{"formula": "YHBrI", "sg": "P63mc, no. 186", "xc": "r²SCAN+D3(BJ)", "m_e* [m₀]": 0.92}
{"formula": "FeMoV2", "sg": "Fm-3m, no. 225", "xc": "HSE06 hybrid DFT", "remark": "doubtful: it includes the strain energy of another functional's geometry", "formation energy per atom [eV/atom]": 0.1}
{"formula": "AlInHf6", "sg": "P4/mmm, no. 123", "case": "neutral aluminum-on-hafnium antisite (next to 4 Al and 8 Hf), 32-atom cell", "xc": "r2SCAN meta-GGA", "mean radial shift ⟨Δr⟩ of the defect's first neighbours (negative if inward) [Å]": -0.035, "maximum host-atom displacement [Å]": 0.056}
{"formula": "InSrBa2O", "sg": "P4/mmm, no. 123", "case": "neutral vacancy on the barium sublattice, 40-atom cell, from the pure elements", "xc": "PET-MAD-S 1.6 (machine-learned potential)", "defect formation energy [eV]": 1.9}
{"formula": "Ca2ZrSnPN3", "sg": "Pm", "xc": "DFT (PBEsol)", "formation energy per atom [eV/atom]": -0.9}
{"formula": "HgAgF6", "sg": "P-1, no. 2", "case": "neutral fluorine self-interstitial, 32-atom cell", "xc": "MVS", "electronic density of states near the Fermi level (within about 0.4 eV) [states/eV per atom]": 0.226}
{"formula": "CsBr3", "sg": "Pnma, no. 62", "case": "(010) facet, 9.8 Å film", "xc": "DFT (PBEsol)", "theoretical direct band gap [eV]": 2.179}
{"formula": "NbScP", "sg": "Pnma, no. 62", "xc": "HSE06 hybrid DFT", "remark": "doubtful: it includes the strain energy of another functional's geometry", "formation energy per atom [eV/atom]": -1.2}
{"formula": "Mo2WTa", "sg": "Imm2, no. 44", "case": "(010) facet, 4.5 Å film", "xc": "r²SCAN+SOC", "E_vac − E_F [eV]": 4.6}
{"formula": "NiMn2O8", "sg": "P-3, no. 147", "case": "nanosheet, 3 layers", "xc": "HSE06 hybrid DFT", "maximum local spin moment [μB]": 1.635}
{"formula": "GaIn2As2Sb", "sg": "P-3m1, no. 164", "case": "(10-10) facet, 13.6 Å film", "xc": "vdW-DF2", "E_vac − E_F [eV]": 4.6}
{"formula": "Nb2W", "sg": "I4/mmm", "case": "(001) surface, 14.6 Å film", "xc": "DFT (PBEsol)", "E_vac − E_F [eV]": 3.9}
{"formula": "Zn3Ba4Ge", "sg": "Pmm2, no. 25", "case": "tin incorporated on the germanium sublattice, 1 in 4", "xc": "r2SCAN meta-GGA", "a [Å]": 4.630, "cell parameter along the b axis [Å]": 5.233, "c [Å]": 11.48, "⟨d⟩ from the doped site to its 2 NNs [Å]": 2.732, "ΔV/V (per-atom volumes) [%]": 1.623}
{"formula": "Bi2SmO4Br", "sg": "P4/mmm, no. 123", "case": "neutral vacancy on the bismuth sublattice, 32-atom cell, from the pure elements", "xc": "PET-OMat-S (machine-learned potential)", "defect formation energy [eV]": 6.6}
{"formula": "Li4ZnN2", "sg": "R-3m", "case": "(11-20) surface, 9.0 Å film", "xc": "HSE06 hybrid DFT", "electron affinity χ [eV]": 2.2}
{"formula": "pyroxene-type GaBiO3", "case": "(001) facet, 19.8 Å film", "xc": "vdW-DF", "remark": "doubtful: it includes the strain energy of another functional's geometry", "surface energy σ [J/m2]": 1.3}
{"formula": "L12 Co3Ta", "sg": "Pm-3m, no. 221", "case": "vanadium incorporated on the tantalum sublattice, 1 in 8", "xc": "r²SCAN+rVV10", "remark": "doubtful: it includes the strain energy of another functional's geometry", "ΔE_sub [eV]": 0.4}
{"formula": "Mg2LaPd", "sg": "Cmcm", "case": "(001) surface, 12.4 Å film", "xc": "optB88-vdW", "electronic density of states near the Fermi level (within about 0.2 eV) [states/eV per atom]": 0.498}
{"formula": "GaTaSc", "sg": "P4/nmm, no. 129", "xc": "PET-OMat-S (machine-learned potential)", "lowest optical-branch frequency at the BZ center (negative for an imaginary mode) [cm-1]": 101.7}
{"formula": "HgMnC4N4Se4", "sg": "P1, no. 1", "case": "phosphorus incorporated on the selenium sublattice, 1 in 8", "xc": "AK13", "remark": "doubtful: the run may have ended in a false, metastable or unconverged electronic or spin state", "net spin magnetisation per cell [μB]": 11}
{"formula": "CrRuIrGa", "sg": "F-43m", "case": "(110) surface, 10.5 Å film", "xc": "r2SCAN meta-GGA", "remark": "not the ground state; doubtful", "E_vac − E_F [eV]": 4.6}
{"formula": "4H-SiC", "sg": "P63mc, no. 186", "case": "beryllium incorporated on the silicon sublattice (site 1 of 2), 1 in 36", "xc": "HSE06 hybrid DFT", "theoretical largest spacing between adjacent energy levels near the Fermi level [eV]": 2.802, "theoretical HOMO-LUMO gap [eV]": 0.000, "expt.": "undoped SiC (4H, P63mc): band gap 3.23 eV (300 K)"}
{"formula": "GaRh3", "case": "(111) surface slab, about 13 Å thick, with In for the outermost Ga", "xc": "DFT (PBEsol)", "electronic density of states near the Fermi level (within about 0.2 eV) [states/eV per atom]": 1.267}
{"formula": "Pt2YSrP2", "sg": "P-3m1, no. 164", "case": "arsenic incorporated on the phosphorus sublattice, 1 in 8", "xc": "PBEsol+D3(BJ)-ATM", "electronic density of states near the Fermi level (within about 0.4 eV) [states/eV per atom]": 0.354}
{"formula": "Au4Pd5Mg4", "sg": "P-1, no. 2", "case": "indium incorporated on the palladium sublattice (next to 3 Au, 5 Mg and 4 Pd), 1 in 10", "xc": "DFT-LDA", "electronic density of states near the Fermi level (within about 0.4 eV) [states/eV per atom]": 0.320}
{"formula": "Hf2YBa3O9", "sg": "P-3m1, no. 164", "case": "neutral vacancy on the hafnium sublattice, 30-atom cell, from the pure elements", "xc": "r²SCAN+rVV10", "defect formation energy [eV]": 19.7}
{"formula": "B20 AlPd", "case": "germanium incorporated on the palladium sublattice, 1 in 16", "xc": "rVV10", "electronic density of states near the Fermi level (within about 0.4 eV) [states/eV per atom]": 0.218}
{"formula": "ZnLaSi", "sg": "P63/mmc, no. 194", "case": "neutral vacancy on the lanthanum sublattice (site 2 of 2), 36-atom cell", "xc": "r2SCAN meta-GGA", "electronic density of states near the Fermi level (within about 0.4 eV) [states/eV per atom]": 0.521}
{"formula": "NiSi", "sg": "C2/m, no. 12", "xc": "HSE06 hybrid DFT", "theoretical E_gap [eV]": 0.0, "expt.": "NiSi (Pnma): band gap 0 eV (metallic, no gap)"}
{"formula": "Pd4Sc5Si6", "sg": "C2/m, no. 12", "case": "tungsten incorporated on the scandium sublattice (12-fold site), 1 in 10", "xc": "HISS+SOC", "electronic density of states near the Fermi level (within about 0.4 eV) [states/eV per atom]": 0.283}
{"formula": "MgCd3S2Se2", "sg": "R3m", "case": "(11-20) surface, 8.4 Å film", "xc": "AM05", "theoretical direct band gap [eV]": 1.970}
{"formula": "Ni3P", "sg": "Cmcm", "case": "(001) surface, 6.6 Å film", "xc": "OFR2", "electronic density of states near the Fermi level (within about 0.2 eV) [states/eV per atom]": 0.734}